DFT results

Q: What does r2SCAN+rVV10 give for a rearranged form of bare C54-TiSi2(001), after adsorbing 0.6 O per nm² (1.57 nm² cell) (remark: a rebuilt layer, which a real surface needn't reach)?
A: The Q_Bader (mean, before modification) of surface Si that ends up bonded to 1 added O is -0.73 e, the mean QTAIM (Bader) atomic charge of surface Si in the modified surface, 1 added O attached is 0.16 e, the mean length of the intact back bonds to Si, Ti before the modification (surface Si bonded to 1 O of the added atoms) is 2.583 Å and the mean length of the intact back bonds to Si, Ti after the modification (surface Si bonded to 1 O of the added atoms) is 2.540 Å.

Task: estimate the r2SCAN+rVV10 result for 4H-SiC(112̄0) with 14.9 O per nm² adsorbed onto the initially bare surface (1.07 nm² supercell) (remark: a lower structure may exist; a rebuilt layer, which a real surface needn't reach).
Answer: mean Bader charge of lifted surface Si bonded to 3 O from the added atoms, before modification 2.76 e, mean net Bader charge after modification, lifted surface Si atoms bonded to 3 added O atoms 3.23 e, average length of the intact Si–C back bonds before surface modification (lifted surface Si bonded to 3 added O) 1.772 Å and average post-modification Si–C bond distance over the unbroken backbonds of lifted surface Si coordinated to 3 added O 1.840 Å

Q: What does r2SCAN+rVV10 give for GaN(101̄0) terminated by one OH per top Ga and one H per top N, loaded with 1.0 HCl/nm² (0.99 nm² supercell) (remark: a rebuilt layer, which a real surface needn't reach)?
A: The Q_Bader (mean, before modification) of surface Ga that ends up bonded to 1 added Cl is 1.75 e, the mean QTAIM (Bader) atomic charge of surface Ga in the modified surface, 1 added Cl attached is 1.73 e, the average initial length of the Ga–N back bonds left unbroken by the modification, for surface Ga atoms that bond to 1 added Cl is 1.943 Å and the d_bb(Ga–N), mean over intact back bonds, after modification, surface Ga bonded to 1 added Cl is 1.921 Å.

Task: estimate the r2SCAN+rVV10 result for Si(110) with one H on every top Si atom after H→I exchange of 7.2 per nm² (1.25 nm² supercell) (remark: a rebuilt layer, which a real surface needn't reach).
Answer: Q_Bader (mean, before modification) of surface Si that ends up bonded to 1 added I 0.67 e, mean QTAIM (Bader) atomic charge of surface Si in the modified surface, 1 added I attached 0.46 e, mean Si–Si back-bond length before modification, for back bonds that stay intact, surface Si bonded to 1 of the added I 2.345 Å and post-modification average Si–Si back-bond distance (unbroken bonds) at surface Si sites with 1 added I 2.354 Å

Task: estimate the r2SCAN+rVV10 result for AlN(10-10), with one NH2 on each top Al and one H on each top N, after replacing 4.3 NH2 per nm² by Br (0.93 nm² cell).
Answer: Q_Bader (mean, before modification) of surface Al that ends up bonded to 1 added Br 2.51 e, mean QTAIM (Bader) atomic charge of surface Al in the modified surface, 1 added Br attached 2.48 e, average initial length of the Al–N back bonds left unbroken by the modification, for surface Al atoms that bond to 1 added Br 1.898 Å and d_bb(Al–N), mean over intact back bonds, after modification, surface Al bonded to 1 added Br 1.872 Å

Q: What does r2SCAN+rVV10 give for 3.3 HF nm⁻² on initially bare hexagonal La₂O₃(0001) (1.20 nm² supercell) (remark: a rebuilt layer, which a real surface needn't reach)?
A: The Q_Bader (mean, before modification) of surface O that ends up bonded to 1 added H is -1.38 e, the mean QTAIM (Bader) atomic charge of surface O in the modified surface, 1 added H attached is -1.32 e, the average initial length of the O–La back bonds left unbroken by the modification, for surface O atoms that bond to 1 added H is 2.347 Å and the d_bb(O–La), mean over intact back bonds, after modification, surface O bonded to 1 added H is 2.622 Å.

Task: estimate the r2SCAN+rVV10 result for initially bare GaAs(110), after adsorbing 1.5 F per nm² (1.35 nm² cell) (remark: a rebuilt layer, which a real surface needn't reach).
Answer: Q_Bader (mean, before modification) of surface Ga that ends up bonded to 1 added F 0.68 e, mean QTAIM (Bader) atomic charge of surface Ga in the modified surface, 1 added F attached 0.72 e, average initial length of the Ga–As back bonds left unbroken by the modification, for surface Ga atoms that bond to 1 added F 2.417 Å and d_bb(Ga–As), mean over intact back bonds, after modification, surface Ga bonded to 1 added F 2.412 Å

Task: estimate the r2SCAN+rVV10 result for initially unpassivated InP(110) with bromine adsorbed to an areal density of 4.1 atoms/nm² (1.47 nm² supercell) (remark: a rebuilt layer, which a real surface needn't reach).
Answer: Q_Bader (mean, before modification) of surface In that ends up bonded to 1 added Br 0.90 e, mean QTAIM (Bader) atomic charge of surface In in the modified surface, 1 added Br attached 1.09 e, average initial length of the In–P back bonds left unbroken by the modification, for surface In atoms that bond to 1 added Br 2.538 Å and d_bb(In–P), mean over intact back bonds, after modification, surface In bonded to 1 added Br 2.585 Å

Q: What does r2SCAN+rVV10 give for Cl-substituted anatase TiO₂(001), with 3.1 O/nm² of the initially bare surface replaced by 2 Cl per O (1.28 nm² supercell) (remark: a rebuilt layer, which a real surface needn't reach; the starting surface has a lower form)?
A: The mean Bader charge of lifted surface Ti bonded to 2 Cl from the added atoms, before modification is 2.29 e, the mean net Bader charge after modification, lifted surface Ti atoms bonded to 2 added Cl atoms is 2.18 e, the average length of the intact Ti–O back bonds before surface modification (lifted surface Ti bonded to 2 added Cl) is 1.936 Å and the average post-modification Ti–O bond distance over the unbroken backbonds of lifted surface Ti coordinated to 2 added Cl is 1.840 Å.